Within r2SCAN molecular dynamics, one impact of a neutral 5 eV F atom on amorphous SiO2 with 1.4 free OH groups per nm² (incident along the normal, aimed at a point 0.1 Å from the highest Si atom, on a line that passes 1.28 Å from O at the top and 1.96 Å from H 0.1 Å above the top, slab at 0 K, depths below the host's highest atom, negative above it) (remark: the total energy wasn't well conserved; one trajectory, not a mean; a learned potential made the glass) is found to have an E_kin of the projectile at 85 fs of 0.09 eV, an E_kin of the projectile at 125.5 fs of 0.58 eV, an E_kin of the projectile at 184.7 fs of 0.37 eV, an E_kin of the projectile at 263.8 fs of 0.02 eV, an E_kin of the projectile at 304.3 fs of 0.02 eV and an E_kin of the projectile at 385.3 fs of 0.02 eV.
The Al-S complex formed by replacing two Ru atoms with one Al and one S in ruthenium (space group #194) (96-site supercell, pair separation 3.73 Å, lattice-site separation 4.27 Å, 3 common host neighbors) was studied in r²SCAN, where its minimum S-Ru distance equals 2.29 Å and its offset Δr(S) from the lattice site equals 0.53 Å.